Calculated properties

1. hydrogen interstitial (H_i) in a-In-Ga-Zn-O with In:Ga:Zn = 5:1:6, 162-atom sample no. 3: HSE06 (relaxed in HSE06) + transition-state theory with r2SCAN prefactors (remark: a learned potential made the glass; the activation energy is too high, to judge by measurements) activation energy E_a for diffusion of the defect with charge +1 between 100 and 400 °C 1.27 eV, log10 of the diffusion pre-exponential factor D_0 in cm²/s, charge state +1, 100 to 400 °C -1.1
2. hydrogen interstitial (H_i) in a-In-Ga-Zn-O with In:Ga:Zn = 2:3:1, 174-atom sample no. 4: HSE06 + transition-state theory with r2SCAN prefactors (remark: a learned potential made the glass; the activation energy is too high, to judge by measurements) activation energy E_a for diffusion of the defect with charge +1 between 100 and 400 °C 1.24 eV, log10 of the diffusion pre-exponential factor D_0 in cm²/s, charge state +1, 100 to 400 °C -2.2
3. oxygen vacancy in amorphous indium–gallium oxide (In:Ga atomic ratio 2:1), 180-atom sample no. 6: HISS + transition-state theory with r2SCAN prefactors (remark: a learned potential made the glass; not checked against measurements; the highest saddle's energy is only estimated; corrected for the glass's own relaxation) activation energy E_a for diffusion of the defect with charge +2 between 100 and 400 °C 1.78 eV, log10 of the diffusion pre-exponential factor D_0 in cm²/s, charge state +2, 100 to 400 °C -0.7
4. hydrogen interstitial (H_i) in amorphous In-Sn oxide with In:Sn = 9:1, 153-atom sample no. 5: HSE06 + transition-state theory with r2SCAN prefactors (remark: a learned potential made the glass; the activation energy is too high, to judge by measurements) activation energy E_a for diffusion of the defect with charge +1 between 100 and 400 °C 1.03 eV, log10 of the diffusion pre-exponential factor D_0 in cm²/s, charge state +1, 100 to 400 °C -2.6
5. V_O in a-In-Ga-Zn-O (In:Ga:Zn = 10:1:1), 177-atom sample no. 7: r2SCAN + transition-state theory (remark: a learned potential made the glass; not checked against measurements; the highest saddle's energy is only estimated; corrected for the glass's own relaxation) activation energy E_a for diffusion of the defect with charge +2 between 100 and 400 °C 1.15 eV, log10 of the diffusion pre-exponential factor D_0 in cm²/s, charge state +2, 100 to 400 °C -2.3
6. oxygen vacancy point defect in non-crystalline Ga2O3, 180-atom sample no. 8: HSE06 (relaxed in HSE06) + transition-state theory with r2SCAN prefactors (remark: a learned potential made the glass; not checked against measurements) activation energy E_a for diffusion of the defect with charge +2 between 100 and 400 °C 1.32 eV, log10 of the diffusion pre-exponential factor D_0 in cm²/s, charge state +2, 100 to 400 °C -2.2
7. V_O in a-In-Ga-Zn-O (In:Ga:Zn = 1:1:2), 162-atom sample no. 5: HSE06 (relaxed in HSE06) + transition-state theory with r2SCAN prefactors (remark: a learned potential made the glass; not checked against measurements) activation energy E_a for diffusion of the defect with charge +2 between 100 and 400 °C 1.24 eV, log10 of the diffusion pre-exponential factor D_0 in cm²/s, charge state +2, 100 to 400 °C -1.7
8. hydrogen interstitial (H_i) in amorphous Ga-Zn oxide with Ga:Zn = 1:1, 162-atom sample no. 5: HSE06 (relaxed in HSE06) + transition-state theory with r2SCAN prefactors (remark: a learned potential made the glass; the activation energy is too high, to judge by measurements) activation energy E_a for diffusion of the defect with charge +1 between 100 and 400 °C 0.99 eV, log10 of the diffusion pre-exponential factor D_0 in cm²/s, charge state +1, 100 to 400 °C -2.0
9. hydrogen interstitial (H_i) in a-In-Ga-Zn-O with In:Ga:Zn = 4:2:3, 168-atom sample no. 1: HSE06 (relaxed in HSE06) + transition-state theory with r2SCAN prefactors (remark: a learned potential made the glass; the activation energy is too high, to judge by measurements) activation energy E_a for diffusion of the defect with charge +1 between 100 and 400 °C 1.56 eV, log10 of the diffusion pre-exponential factor D_0 in cm²/s, charge state +1, 100 to 400 °C -0.1
10. V_O in a-In-Ga-Zn-O (In:Ga:Zn = 5:1:3), 168-atom sample no. 3: DD-PBE0 + transition-state theory with r2SCAN prefactors (remark: a learned potential made the glass; not checked against measurements) activation energy E_a for diffusion of the defect with charge +2 between 100 and 400 °C 1.62 eV, log10 of the diffusion pre-exponential factor D_0 in cm²/s, charge state +2, 100 to 400 °C -0.3
11. interstitial hydrogen in amorphous InGaZnO4, 168-atom sample no. 7: HSE06 (relaxed in HSE06) + transition-state theory with r2SCAN prefactors (remark: a learned potential made the glass; the activation energy is too high, to judge by measurements) activation energy E_a for diffusion of the defect with charge +1 between 100 and 400 °C 1.20 eV, log10 of the diffusion pre-exponential factor D_0 in cm²/s, charge state +1, 100 to 400 °C -1.1
12. hydrogen interstitial (H_i) in amorphous Ga-Zn oxide with Ga:Zn = 2:1, 168-atom sample no. 7: r2SCAN + transition-state theory (remark: a learned potential made the glass; the activation energy is too high, to judge by measurements) activation energy E_a for diffusion of the defect with charge +1 between 100 and 400 °C 1.11 eV, log10 of the diffusion pre-exponential factor D_0 in cm²/s, charge state +1, 100 to 400 °C -1.7